ScAgSe2 (P212121), (001) surface, 19.6 Å film / r2SCAN-L / IP 5.8 eV
Sc$_2$Ag$_3$Ga$_2$ (No. 65), (110) facet, thickness t = 12.0 Å / r2SCAN+D3(BJ)-ATM (remark: doubtful: it includes the strain energy of another functional's geometry) / surface energy γ 1.4 J/m²
B-Ta$_2$O$_5$ (No. 15), neutral native oxygen interstitial (O$_\text{i}$), simulation box of 28 atoms / SCAN / calculated widest band gap in the vicinity of the Fermi level 3.272 eV / calculated E$_{gap}$ (HOMO-LUMO) 3.272 eV [experiment: undoped Ta2O5 (phase not stated): band gap = 3.9 eV]
PtRh$_4$ (No. 87) / DFT (r2SCAN) / atomic volume 14 Å³/atom
Ta$_4$PtNi (No. 124), (101) facet, thickness t = 7.8 Å / DFT (r2SCAN) / N(E) within ~0.2 eV of E$_F$ 0.865 states/eV per atom
Ti$_{10}$BC$_5$Si$_4$ (No. 10) / DFT-LDA (remark: doubtful: it includes the strain energy of another functional's geometry) / mixing energy relative to Ti$_5$C$_3$Si$_2$ and Ti$_5$B$_3$Si$_2$ in the R$\bar{3}$m structure -4.860 meV atom⁻¹
Ba$_2$WO$_3$F$_4$ (No. 9), hydrogen substitutional on fluorine (H$_\text{F}$) (site 3 of 4), 1 out of 16 / r2SCAN+SOC (remark: doubtful: it includes the strain energy of another functional's geometry) / substitutional energy 5.3 eV
Sr$_2$HfZrO$_6$ (No. 83) / DFT (PBEsol) / bulk modulus 160 GPa